Calculated properties

r2SCAN+SOC predicts that orthorhombic Fe$_9$Cr$_3$Y (space group Imm2) has a MAE per unit volume of 0.22 MJ/m³, a magnetic anisotropy energy (MAE) of 0.020 meV per magnetic atom, an anisotropy field of 0.45 T, a magnetic hardness parameter κ of 0.43 and a theoretical limit of the magnetic energy product (BH)_max of 283 kJ/m³. r2SCAN+SOC predicts that orthorhombic CuPd$_6$Co$_2$ (space group Fmmm) has a MAE per unit volume of 0.70 MJ/m³, a magnetic anisotropy energy (MAE) of 0.27 meV per magnetic atom, an anisotropy field of 3.2 T, a magnetic hardness parameter κ of 1.72 and a theoretical limit of the magnetic energy product (BH)_max of 59 kJ/m³. r2SCAN+SOC predicts that monoclinic Lu$_3$GdS$_6$ (space group P2$_1$/m) has a MAE per unit volume of 0.079 MJ/m³ and a magnetic anisotropy energy (MAE) of 0.11 meV per magnetic atom. r2SCAN+SOC gives orthorhombic TiMnCuS$_4$ (space group Imma) a MAE per unit volume of 0.036 MJ/m³, a magnetic anisotropy energy (MAE) of 0.028 meV per magnetic atom, an anisotropy field of 0.24 T, a magnetic hardness parameter κ of 0.57 and a theoretical limit of the magnetic energy product (BH)_max of 28 kJ/m³. r2SCAN+SOC gives tetragonal FeAgBr$_4$ (space group P$\bar{4}$2c) a MAE per unit volume of -0.0041 MJ/m³ and a magnetic anisotropy energy (MAE) of -0.0048 meV per magnetic atom. r2SCAN+SOC gives monoclinic Cu$_2$Pt$_2$Ni$_5$ (space group C2/m) a MAE per unit volume of 0.66 MJ/m³, a magnetic anisotropy energy (MAE) of 0.089 meV per magnetic atom, an anisotropy field of 3.5 T, a magnetic hardness parameter κ of 1.94 and a theoretical limit of the magnetic energy product (BH)_max of 44 kJ/m³. r2SCAN+SOC predicts that hexagonal MnMg$_4$B$_{10}$ (space group P6/mmm) has a MAE per unit volume of 0.091 MJ/m³ and a magnetic anisotropy energy (MAE) of 0.079 meV per magnetic atom. r2SCAN+SOC gives monoclinic MnCrP$_2$ (space group P2$_1$/m) a MAE per unit volume of 0.070 MJ/m³ and a magnetic anisotropy energy (MAE) of 0.013 meV per magnetic atom. r2SCAN+SOC gives CrRuGa (space group I4mm) a MAE per unit volume of 0.55 MJ/m³ and a magnetic anisotropy energy (MAE) of 0.14 meV per magnetic atom. r2SCAN+SOC gives trigonal Co$_2$Fe (space group P$\bar{3}$m1) a MAE per unit volume of -0.12 MJ/m³ and a magnetic anisotropy energy (MAE) of -0.0081 meV per magnetic atom. r2SCAN+SOC gives tetragonal Ru$_2$FeScC (space group P4/mmm) a MAE per unit volume of 0.38 MJ/m³ and a magnetic anisotropy energy (MAE) of 0.15 meV per magnetic atom. r2SCAN+SOC gives NiPt5Sb (space group P4/mmm) a MAE per unit volume of 0.37 MJ/m³ and a magnetic anisotropy energy (MAE) of 0.26 meV per magnetic atom. r2SCAN+SOC gives tetragonal CoNi$_2$Ge (space group I4/mmm) a MAE per unit volume of 0.21 MJ/m³, a magnetic anisotropy energy (MAE) of 0.059 meV per magnetic atom, an anisotropy field of 1.0 T, a magnetic hardness parameter κ of 0.98 and a theoretical limit of the magnetic energy product (BH)_max of 55 kJ/m³. r2SCAN+SOC predicts that orthorhombic ordered FeGa$_{0.25}$Al$_{0.75}$ (space group Pmmm) has a MAE per unit volume of 0.019 MJ/m³ and a magnetic anisotropy energy (MAE) of 0.0030 meV per magnetic atom. r2SCAN+SOC gives Sr10CuRu4O20 (space group I4/m) a MAE per unit volume of 1.33 MJ/m³ and a magnetic anisotropy energy (MAE) of 0.80 meV per magnetic atom. r2SCAN+SOC predicts that Co12Ge4C (space group P4/mmm) has a MAE per unit volume of -0.53 MJ/m³ and a magnetic anisotropy energy (MAE) of -0.053 meV per magnetic atom. r2SCAN+SOC gives orthorhombic C4AF (space group Pnma) a MAE per unit volume of 0.015 MJ/m³ and a magnetic anisotropy energy (MAE) of 0.0097 meV per magnetic atom. r2SCAN+SOC gives trigonal MnHf$_2$ (space group P$\bar{3}$m1) a MAE per unit volume of 0.42 MJ/m³ and a magnetic anisotropy energy (MAE) of 0.15 meV per magnetic atom. r2SCAN+SOC gives TaVMn2Fe2Ge2 (space group P-4m2) a MAE per unit volume of 0.061 MJ/m³ and a magnetic anisotropy energy (MAE) of 0.0084 meV per magnetic atom. r2SCAN+SOC gives orthorhombic In$_2$FeSc (space group Cmcm) a MAE per unit volume of 0.048 MJ/m³ and a magnetic anisotropy energy (MAE) of 0.024 meV per magnetic atom. r2SCAN+SOC predicts that tetragonal Ag$_3$MnSc$_4$ (space group P4/mmm) has a MAE per unit volume of 0.015 MJ/m³ and a magnetic anisotropy energy (MAE) of 0.015 meV per magnetic atom. r2SCAN+SOC gives W2MnB2 (space group P4/mbm) a MAE per unit volume of -2.79 MJ/m³ and a magnetic anisotropy energy (MAE) of -0.92 meV per magnetic atom. r2SCAN+SOC gives rhombohedral PtNi$_2$CoSc$_4$ (space group R$\bar{3}$m) a MAE per unit volume of 0.19 MJ/m³ and a magnetic anisotropy energy (MAE) of 0.15 meV per magnetic atom. r2SCAN+SOC gives tetragonal Au$_2$CoTa (space group P4mm) a MAE per unit volume of 0.27 MJ/m³ and a magnetic anisotropy energy (MAE) of 0.11 meV per magnetic atom. r2SCAN+SOC gives monoclinic ZnPt$_8$Fe$_2$ (space group C2/m) a MAE per unit volume of 1.79 MJ/m³, a magnetic anisotropy energy (MAE) of 0.90 meV per magnetic atom, an anisotropy field of 7.1 T, a magnetic hardness parameter κ of 2.36 and a theoretical limit of the magnetic energy product (BH)_max of 80 kJ/m³. r2SCAN+SOC predicts that hexagonal Pd$_6$VHf (space group P6$_3$/mmc) has a MAE per unit volume of 0.021 MJ/m³ and a magnetic anisotropy energy (MAE) of 0.016 meV per magnetic atom. r2SCAN+SOC gives matlockite-type gadolinium oxide chloride a MAE per unit volume of -0.12 MJ/m³ and a magnetic anisotropy energy (MAE) of -0.039 meV per magnetic atom. r2SCAN+SOC predicts that rhombohedral Ir$_2$Co$_3$ (space group R$\bar{3}$m) has a MAE per unit volume of 3.47 MJ/m³, a magnetic anisotropy energy (MAE) of 0.45 meV per magnetic atom, an anisotropy field of 6.6 T, a magnetic hardness parameter κ of 1.58 and a theoretical limit of the magnetic energy product (BH)_max of 347 kJ/m³. r2SCAN+SOC gives tetragonal Ir$_3$Mn (space group I4/mmm) a MAE per unit volume of -2.25 MJ/m³ and a magnetic anisotropy energy (MAE) of -0.78 meV per magnetic atom. r2SCAN+SOC gives GaCrO3 (space group C2/c) a MAE per unit volume of 0.025 MJ/m³ and a magnetic anisotropy energy (MAE) of 0.0083 meV per magnetic atom. r2SCAN+SOC gives K3VF6 (space group C2/m) a MAE per unit volume of 0.0044 MJ/m³ and a magnetic anisotropy energy (MAE) of 0.0046 meV per magnetic atom. r2SCAN+SOC predicts that tetragonal RhFeYGe$_2$ (space group I$\bar{4}$m2) has a MAE per unit volume of 0.086 MJ/m³ and a magnetic anisotropy energy (MAE) of 0.046 meV per magnetic atom.